Calculated properties

Within PBEsol ΔSCF on r2SCAN+rVV10 geometries, a C atom (in C4F5; bonded to 3 C) of reacted hexafluorobutadiene (split into C5H3F5 (with CH3 from the slab, with no bond to the surface) and F (on Si)) on CH$_{3}$-functionalized a-SiO$_{2}$ with 4.1 Si-CH$_{3}$ sites per nm² (coverage = 0.69/nm2) (remark: its lab check passed, but had no case like this; one small patch, and a learned potential made the glass; other products may be lower) is found to have a BE(C 1s) relative to E$_{vac}$ of the surface prior to adsorption (single-line experimental calibration) of 291.46 eV. A C atom (bonded to 2 H and 2 C; one of 2 alike) of intact adsorbed BuNH2 on hydroxylated m-HfO$_{2}$($\bar{1}$11) slab with 2.3 singly coordinated and 2.3 bridge-bonded OH groups per nm² of surface (coverage = 0.76/nm2) was studied in HSE06 ΔSCF on r2SCAN+rVV10 geometries (remark: its lab check passed, but had no case like this), where its BE(C 1s) relative to E$_{vac}$ of the surface prior to adsorption (single-line experimental calibration) equals 290.25 eV. A C atom (bonded to 3 H and C; one of 2 alike) of intact adsorbed tricarbonyl(2,3-dimethylbutadiene)ruthenium on Ru(0001) (clean surface) (coverage = 0.99/nm2) was studied in r2SCAN ΔSCF on r2SCAN+rVV10 geometries (remark: its lab check passed, but had no case like this; at best metastable, as a reacted form is lower; the hole is probably overscreened in this small cell; a charge-transfer final state, so the main line may lie higher), where its Fermi-referenced C 1s XPS binding energy calibrated to a single measured peak equals 284.97 eV. Within r2SCAN ΔSCF on r2SCAN+rVV10 geometries, a C atom (in C4H13N2Si; bonded to 3 H and N; C-N 1.45 Å) of reacted SiH(NMe2)3 (split into C4H13N2Si (on Si) and C2H6N (on Si)) on bare Si(100), with buckled dimers (p(2×2)) (coverage 0.85 per nm²) (remark: its lab check passed, but had no case like this; other products may be lower) is found to have a BE(C 1s) relative to E$_{vac}$ of the surface prior to adsorption (single-line experimental calibration) of 291.01 eV.